At the LDA level, HfSi2N4 (space group Pm) shows a calculated electronic band gap of 2.37 eV.

According to MACE-MPA-0 (machine-learned potential), the point defect C_N (next to 3 Ge) in ordered Ge1.5Si1.5N4 (space group R3) (substituted fraction x = 1/16) has a substitutional energy of 2.22 eV.

According to HSE06, Sn2LaRbO6 (space group P4/mmm) has a calculated electronic band gap of 2.45 eV.

According to PBEsol, a neutral S vacancy (next to 2 Nb and 1 W) in a sheet of NbW2S6 (27-atom cell) (remark: doubtful) has a WF of 5.80 eV.

At the r2SCAN level, W substituting for Nb in Zr2NbC2N (space group P-3m1) (1 in 4) shows a unit cell dimension a of 3.249 Å, a length of lattice vector c of 7.882 Å, an average nearest-neighbor distance at the 6-coordinate dopant site of 2.247 Å and an atomic volume change ΔΩ/Ω0 of -0.885 %.

At the PBE+D3(BJ) level, a 2D sheet of ordered InTe0.5Se0.25S0.25 (space group Pm) (number of layers: 2) shows a conduction-band effective mass of 0.17 mₑ.

According to PBE, ordered SrHf0.5Zr0.5S2O (space group C2/m) has a conduction-band effective mass of 0.30 mₑ.

At the LAK level, TeSe3 (space group Im-3m) (remark: doubtful) shows a ΔH_mix from the Pm-3m end members Te and Se of -34.37 meV/atom.

According to BLYP, the neutral point defect Vac_S in rock salt lead sulfide (Pb-rich limit, 32-atom supercell) (remark: doubtful: it includes the strain energy of another functional's geometry) has an E_f of 0.52 eV.

According to HSE06, a 2D sheet of tungsten ditelluride (WTe2) has an electron affinity (EA) of 3.30 eV.

According to MACE-MPA-0 (machine-learned potential), the neutral point defect Vac_Mo (site 1 of 2) in molybdenum mononitride (MoN) (space group P6_3/mmc) (Mo-rich limit, 32-atom supercell) has an E_f of 0.90 eV.

At the SevenNet-l3i5 (machine-learned potential) level, PbMg2O4 (space group Fd-3m) shows a K0 of 108 GPa.

According to r2SCAN, the ordered In0.8Ga0.2Te(100) surface (space group C2/m) (6.2 Å thick film) has a WF of 4.15 eV.

According to PBEsol, the (10-11) surface of Rb2O (space group R-3m) (18.2 Å film) has an electron affinity (EA) of 1.43 eV.

According to PBE+D3(BJ), the neutral point defect Vac_Se (site 2 of 3) in PtZrSe3Te (space group P3m1) (periodic cell with 24 atoms) has a DOS within ~0.4 eV of EF of 0.311 states/eV per atom.

According to PBE+D3(BJ), a neutral Sb vacancy (site 3 of 3) in BiSb3Te6 (space group P1) (30-atom cell) has a mean radial shift ⟨Δr⟩ of the defect's first neighbours (negative if inward) of -0.073 Å and a maximum host-atom displacement of 0.217 Å.